Task: estimate the r2SCAN+rVV10 result for a MoS<sub>2</sub> nanosheet one layer thick, carrying 8.6 H adatoms per square nanometre (1.40 nm² cell) (remark: a rebuilt layer, which a real surface needn't reach; from a provisional projection).
Answer: initial mean ICOHP of intact Mo–S backbonds, surface Mo later bonded to 2 added H -3.46 eV and mean ICOHP of the intact Mo–S back bonds after modification, for surface Mo bonded to 2 added H -3.23 eV